Simulation summary

crystal & symmetry & system & theory & result \\
\hline
ScGaZnO$_{4}$(11$\bar{2}$0) surface & R3m & 4.9 Å thick film & DFT (PBEsol) & ⟨d$_{NN}$⟩ 1.908 Å; film thickness measured between the outermost atomic centers 3.463 Å; shortest nearest-neighbor distance 1.842 Å \\
Fe$_{2}$CoPd(110) surface & P4/mmm & 5.7 Å thick film & DFT (PBEsol) & surface energy 2.33 J m⁻² \\
LiSbTi$_{2}$S$_{6}$ & R3 & neutral titanium-site vacancy (site 1 of 2), relative to the pure elements, supercell of 30 atoms & DFT (PBE) & defect formation enthalpy ΔH$_{f}$ 6.30 eV \\
RhO2 & P42/mnm & neutral O vacancy, 24-atom cell & DFT (PBE) & DOS near E$_{F}$ (about ±0.4 eV) 0.630 states/eV per atom \\